DFT (PBEsol) predicts that Ba2NiPtRu2Ge4 in P-4m2 (2 + 2 superlattice) has a formation energy of -0.55 eV/atom.

DFT (PBEsol) gives NaSrHgBi in F-43m a formation energy of -0.62 eV/atom.

DFT (LDA) gives PtAuNiGa in P4/mmm (periodic 2/2 multilayer) (remark: doubtful: it includes the strain energy of another functional's geometry) a formation energy of -0.27 eV/atom.

DFT (r2SCAN) predicts that Ni2PdPtSi2 in P4mm (periodic 1/1 multilayer) has a formation energy of -0.66 eV/atom.

DFT (LDA) gives Mn2Co4SiGe in P4/nmm (2 + 2 superlattice) a formation energy of -0.33 eV/atom.

r²SCAN+D3(BJ) predicts that HfZrTi2Te8 in P21/m (periodic 2/2 multilayer) has a formation energy of -0.91 eV/atom.

DFT (PBEsol) gives Ti2Ni2SiGe in P21/m (periodic 2/2 multilayer) a formation energy of -0.84 eV/atom.

hybrid DFT (HSE06) predicts that Mo2RuPtSi2 in Pmc21 (periodic 1/1 multilayer) has a formation energy of -0.53 eV/atom.

DFT (PBEsol) gives TiVN2 in R-3m (periodic 4/4 multilayer) a formation energy of -1.57 eV/atom.

DFT (LDA) gives TiZnGa in P63/mmc a formation energy of -0.40 eV/atom.

SevenNet-l3i5 (machine-learned potential) predicts that LaNiGe2 in Cmcm has a formation energy of -0.80 eV/atom.

SCAN predicts that SrNiSnGe2 in I4mm (remark: doubtful: it includes the strain energy of another functional's geometry) has a formation energy of -0.48 eV/atom.

WC predicts that Sn2Sb2O4ICl in Amm2 (remark: doubtful: it includes the strain energy of another functional's geometry) has a formation energy of -1.20 eV/atom.

PET-OMat-S (machine-learned potential) predicts that SnS2 in I-42d has a formation energy of -0.33 eV/atom. When SnS2 (P-3m1) is measured, the formation enthalpy is -36.7 kcal/mol (298 K).

TPSS predicts that fergusonite LuTaO4 in C2/c (remark: doubtful: it includes the strain energy of another functional's geometry) has a formation energy of -3.28 eV/atom.

PET-OMat-S (machine-learned potential) gives Co2AlGaGe2 in Pmc21 (periodic 1/1 multilayer) a formation energy of -0.26 eV/atom.